Computed values

1. fluorinated MgO(111), with 13.1 bridging F per nm², after adsorbing 2.2 HF per nm², 0.92 nm² cell: r²SCAN+rVV10 modification-induced vacuum level shift, measured against the potential deep inside the slab 0.57 eV
2. wurtzite AlN (P63mc), C on N's site next to Ga on Al's site, charge 0, spin 1/2, about C1 symmetry, nucleus: N with 4 Al at 1.89 to 1.91 Å, 3.02 Å from the atom with the most spin: r²SCAN on HSE06 geometries (remark: in a test radical the isotropic part was over 25% off the all-electron value) ¹⁴N Fermi contact hyperfine constant 5.10 MHz, ¹⁴N dipolar HFCC A_dip (A∥ = A_iso + 2A_dip) 2.41 MHz
3. a-Ga-Zn-O (cation ratio Ga:Zn = 1:2), O atom (bonded to 1 Ga and 3 Zn; 3.70 Å from the defect) at interstitial H (charge -1; as a hydroxyl; nearest metals Ga at 2.5 Å, Zn at 2.6 Å, Zn at 2.7 Å, Zn at 2.8 Å and Ga at 2.8 Å): LAK on r²SCAN geometries (remark: such values missed their lab check; a learned potential made the glass; metals trap two of the electrons, and in HSE06 such forms are almost never as stable as charge +1) ¹⁷O quadrupole coupling constant (C_Q) -2.63 MHz
4. SiN:H (Si-rich, amorphous, H content 13 at.%, model Si52N56H16), reaction Si-H + H2 → Si-H + H2 of one molecule with one Si-H bond, at one 1.48 Å bond picked as typical, with the attacked Si bonded to 1 H and 3 N, and the leaving H to 1 Si, in the product: r²SCAN+rVV10 (remark: the glass is a bond-switching model) net charge on the attacked Si by Bader partitioning 2.99 e, Bader charge on the attacking H atom of the molecule -0.67 e
5. cyclic CH2CH2CH2CHCH adsorbed on Al-terminated NiAl(100): rev-vdW-DF2 adsorption-induced change in zero-point energy -0.03 eV, net QTAIM charge on the adsorbate -1.43 e, adsorption-induced work function shift Δφ for a surface area of 1.0 nm² per adsorbate -0.25 eV, highest harmonic wavenumber of the adsorbate 2976 cm-1
6. La2O3(0001) (hexagonal, hydroxylated, 10.0 OH/nm²), C atom (in C2H5Zn; bonded to 2 H, C and Zn) of the adsorbed product of the step O-H* + ZnEt2 → O-ZnEt* + C2H6, surface coverage 0.83 nm⁻²: r²SCAN ΔSCF on r²SCAN+rVV10 geometries (remark: its lab check passed, but had no case like this; one of several forms of this termination; the surface is metastable, as it has a lower form; the product may have lower forms; a little less sure, as it converged slowly) C 1s BE (vs. E_vac of the adsorbate-free surface, one-point calibration to experiment) 287.45 eV
7. hydrogen interstitial (H_i) in amorphous Sn-Zn oxide with Sn:Zn = 1:2, EF at CBM, ½H2 as reference state, 154-atom structure no. 3: DFT-r2SCAN (remark: a learned potential made the glass; not checked against measurements) formation energy E^f[X^q] of the lowest-energy site, q = +1 -1.12 eV, formation energy at the most stable site in charge state -1 (hydride only at charge -1) 0.75 eV
8. amorphous phase of InGaZnO4 (270 K/ps quench), In atom (neighbours O at 2.03, 2.18, 2.19, 2.20, 2.23 and 2.28 Å; nearest metal Ga at 3.11 Å; 4.41 Å from the defect) at an O vacancy with one H 3.7 Å away (charge 0; as H on metal; the missing O was bonded to 2 In and 1 Ga; the metals nearest to the vacant site are In at 2.0 Å, Zn at 2.2 Å, Zn at 2.6 Å, Zn at 2.7 Å and Ga at 2.9 Å): HSE06 on r²SCAN geometries (remark: a learned potential made the glass; it may ionize in a larger cell) s-like net spin within the atom's PAW radius 0.004 electrons, atomic p spin population (PAW sphere) 0.002 electrons, d-orbital spin population in the atom's PAW sphere 0.001 electrons
9. gaseous SnMe2(CF3), name: dimethyl(trifluoromethyl)tin: binary-encounter-Bethe (BEB) theory on G0W0 levels//ωB97X-D3(BJ) (remark: not checked against measurements) electron energy at which the ionization cross section peaks 82 eV
10. the aqueous equilibrium [Bi(C6H6O7)(H2O)5]⁺ ⇌ [Bi(C6H5O7)(H2O)4] + H2O + H⁺, ligand, in any protonation state: citrate: r²SCAN-D4/SMD//B3LYP-D4 with 12 explicit outer waters (remark: the same calculation in ωB97M-V/SMD missed its lab check; the method's mean absolute error on like measurements is 2.6 log units) pK_a at 25 °C -1.3
11. α-cristobalite SiO2(101) with a single-silanol density of 4.9 nm⁻², band of the symmetric N-C stretch of CH3 bonded to N (3 modes per cell) at the reacting site after the step O-SiMe3* + Sn(NMe2)4 → O-Sn(NMe2)3* + SiMe3(NMe2) (earlier: SiMe3(NMe2) binds at O-H and loses NMe2 as HNMe2), 1.6 nm² surface cell: r²SCAN+rVV10 (remark: the product may have lower forms) mean bond length ⟨r⟩ of the stretching bonds 1.462 Å, Cartesian harmonic force constant k coupling the two atoms along their bond 19.7 eV/Å², band composition (share of the assigned motion) 63 %
12. Al/Co-terminated CoAl(110) with one Al atom 4.1 Å below the surface replaced by Zr: rev-vdW-DF2 Zr height above the topmost atoms of the clean surface -4.07 Å, Zr off-centering distance 0.06 Å, closest zirconium–cobalt contact distance 2.51 Å, closest zirconium–aluminum contact distance 2.88 Å, Zr Bader charge 1.23 e, maximum atomic displacement d_max in the host 0.13 Å
13. TiTaN2 (I41/amd, tetragonal), Pd hopping between interstitial positions, alloy with an ordered atomic arrangement: DFT-r2SCAN (remark: not checked against measurements) migration energy along [010] 0.86 eV, migration barrier in all three dimensions 0.93 eV, highest saddle-point energy along the Pd diffusion path relative to bulk Pd 9.41 eV
14. amorphous Ta2O5 bearing 4.7 OH groups per square nanometer, C atom (in C9H24N3Zr; bonded to 2 H, N and C; one of 3 alike) of the adsorbed product of the step O-H* + Zr(NEtMe)4 → O-Zr(NEtMe)3* + HNEtMe, surface coverage 0.79 nm⁻²: r²SCAN ΔSCF on r²SCAN+rVV10 geometries (remark: not checked against measurements; one small patch, and a learned potential made the glass; the surface is metastable, as it has a lower form; the product may have lower forms) C 1s core-level shift (CLS) vs. gas-phase TEMAZ C bonded to 2 H, N and C -0.72 eV, initial-state part of the C 1s shift (relative to C bonded to 2 H, N and C in gaseous Zr(NEtMe)4) 0.25 eV, final-state (screening) part of the C 1s shift (relative to C bonded to 2 H, N and C in gaseous Zr(NEtMe)4) -0.97 eV
15. ordered Hf0.5Zr0.5O2 (Pc, monoclinic), Ta-on-Hf substitution next to an Al-on-Hf substitution, ordered alloy, ground-state structure in each charge state: DFT-r2SCAN (remark: not checked against measurements) (+1/0) level relative to the valence band maximum 0.26 eV, pressure coefficient of ε(+1/0) − EV 0 meV/GPa, pressure coefficient of the (+1/0) transition level relative to the conduction band, as depth below the CBM 13 meV/GPa
16. interstitial C at the metastable form of the coincidence interface of NiAl(110) with N-terminated wurtzite AlN(000-1), one solute per 0.93 nm² of interface, lattice-matched at 8:11 surface cells with a 12.4° twist, mismatch strain of 3.7% and -2.7% taken up by AlN: DFT-r2SCAN (remark: not checked against measurements; an idealized interface, with no sites tried inside the AlN; the clean interface may be only metastable; the fracture surfaces are metastable; the conductor would break within itself first) bulk-to-free-surface segregation energy of an interstitial solute, bulk NiAl to NiAl fracture surface (negative ⇒ segregation favoured) -2.62 eV